Simulation summary

Compound; Symmetry; Case; Theory; Remark; Result
LaPdIn; P-62m; (10-10) facet, 13.1 Å film; r²SCAN; -; N(E) within ~0.2 eV of EF 0.749 states/eV per atom
TiV2WN2; Imm2; (100) surface, 5.9 Å film; PBEsol; -; N(E) within ~0.2 eV of EF 1.075 states/eV per atom
InAuAs2; C2/m; (010) facet, 5.5 Å film; r2SCAN+SOC; doubtful; N(E) within ~0.2 eV of EF 0.301 states/eV per atom
MgHfZn2; Fm-3m; (110) facet, 4.6 Å film; r2SCAN+SOC; -; N(E) within ~0.2 eV of EF 0.801 states/eV per atom
SrIrCoB2; I-4m2; -; r²SCAN; -; N(E) within ~0.2 eV of EF 0.198 states/eV per atom
Ca2Pd3; P4/mbm; (100) facet, 14.0 Å film; r²SCAN; -; N(E) within ~0.2 eV of EF 0.308 states/eV per atom
HfTi3Ga2; Pmc21; (010) facet, 8.3 Å film; rev-vdW-DF2; -; N(E) within ~0.2 eV of EF 1.600 states/eV per atom
Ca6PdBi2; P-62m; (10-10) facet, 14.5 Å film; optB88-vdW; -; N(E) within ~0.2 eV of EF 0.591 states/eV per atom
Ca5Zn4Ga; P4/mmm; (101) surface, 10.6 Å film; LDA; -; N(E) within ~0.2 eV of EF 0.606 states/eV per atom
LaZrNi2Ge2; P-3m1; (11-20) surface, 8.3 Å film; r²SCAN; -; N(E) within ~0.2 eV of EF 0.670 states/eV per atom
Pd3Se2; Cmcm; (100) facet, 7.1 Å film; SOGGA; doubtful; N(E) within ~0.2 eV of EF 0.537 states/eV per atom
LaY2Cu; P4/mmm; (110) facet, 7.4 Å film; PBEsol; -; N(E) within ~0.2 eV of EF 1.492 states/eV per atom
MgPt3Ga3; R-3; (10-11) facet, 11.0 Å film; PBEsol; -; N(E) within ~0.2 eV of EF 0.328 states/eV per atom
MgYRh; Pnma; (010) facet, 8.1 Å film; LDA; doubtful; N(E) within ~0.2 eV of EF 0.577 states/eV per atom
NbWMo2; Immm; -; PBEsol; -; "N(E) within ~0.2 eV of EF 0.451 states/eV per atom; average electron speed at the Fermi level 7.656 10⁵ m/s"
Ba2La4As3N2; I4/mmm; (101) facet, 14.3 Å film; PBEsol; -; N(E) within ~0.2 eV of EF 0.271 states/eV per atom
Pd4Au3Al; I4/mmm; (100) facet, 6.1 Å film; PBEsol; -; N(E) within ~0.2 eV of EF 0.481 states/eV per atom
Co5Pt6Cu; Cmmm; (010) facet, 5.7 Å film; r²SCAN; -; "N(E) within ~0.2 eV of EF 0.742 states/eV per atom; electron spin polarization in an energy window around EF -58.39 %; largest atomic spin magnetic moment 2.283 μ_B"
NbAu; Cmme; (100) surface, 7.2 Å film; MS-PBEl; -; N(E) within ~0.2 eV of EF 0.635 states/eV per atom
Hf3Fe2Cu; P4/mmm; (110) facet, 10.9 Å film; r2SCAN+rVV10; -; N(E) within ~0.2 eV of EF 0.676 states/eV per atom
PdAu2Zn2; R-3m; (10-11) surface, 10.8 Å film; MS0; -; N(E) within ~0.2 eV of EF 0.187 states/eV per atom
HfTa2SnSe8; P2/m; 2D sheet, 2 layers; r2SCAN+rVV10; -; N(E) within ~0.2 eV of EF 0.212 states/eV per atom
V4C3; R-3m; -; N12; -; N(E) within ~0.2 eV of EF 0.526 states/eV per atom
Mg2Pt4Pd2B; -; slab model of the (101) surface, about 9 Å thick ({111} on the underlying cubic axes); LDA; doubtful; N(E) within ~0.2 eV of EF 0.616 states/eV per atom